Li3Zr4Ni4In3Sn in R3m, temperature: 300, bands: hse06, carriers: electrons, doping: 19 by AMSET without the carriers' screening of phonons (r2SCAN's bands fitted to HSE06's, with spin-orbit coupling) => AMSET thermopower at n = 10¹⁹ cm⁻³ and T = 300 K -392 μV/K, peak n-type thermoelectric power factor S²σ at 300 K from AMSET 52.7 μW/(cm K²), (S²σ)_max along the best-performing axis (n-type, T = 300 K, AMSET) 53.2 μW/(cm K²), AMSET peak σS² along the most favourable axis divided by σS² along the least favourable axis at equal n-type doping and 300 K 1.0, peak n-type ZT at 300 K with an assumed lattice thermal conductivity 0.82
AlCr12Rh7O48 in #146, gap: HSE06, wavelength: 589, thickness: 30 by r2SCAN+U with independent particles and HSE06's gap, where absorption reaches 1 per μm (remark: by direct transitions alone, 0.04 eV above the indirect gap) => photon energy at α = 1 × 10⁴ cm⁻¹ 2.29 eV
ZnGaAlGeN4 in #7 by HSE06 hybrid DFT => calculated band gap E_g 3.9 eV
Mg2BiN in #194 by r2SCAN meta-GGA => spin polarization of the current (negative for minority spin) 0.00 %, minimum plasma energy ħω_p over all directions 0.22 eV, largest principal value of the plasma frequency tensor 7.69 eV, resistivity–mean free path product 21.5 10⁻¹⁶ Ω m², ρλ figure of merit along the optimum axis 14.4 10⁻¹⁶ Ω m², Fermi velocity (RMS average) 17.23 10⁵ m/s
ZrNbC2 in #129 by r2SCAN meta-GGA => incompressibility 266 GPa
Rb4Zn6Ga4SnSb12 in I-43m, temperature: 300 by Boltzmann equation in r2SCAN => isotropic average of the lattice thermal conductivity tensor at 300 K (Boltzmann transport, r2SCAN meta-GGA) 2.12 W/m·K, κ_lat along the lowest-conductivity axis (T = 300 K, BTE, r²SCAN) 2.12 W/m·K, anisotropy factor κ_lat(max)/κ_lat(min) at T = 300 K from the BTE with the r2SCAN meta-GGA 1.00, mean relative phonon linewidth at 300 K (BTE, r2SCAN) 1.28 %, off-diagonal fraction κ_OD/κ_L at 300 K (BTE, r2SCAN) 7.95 %
NaCl-type scandium bismuthide by r2SCAN meta-GGA => room-temperature resistivity 20 μΩ·cm
ScWMoB6 in #156 by r2SCAN meta-GGA => ΔH_f -0.6 eV per atom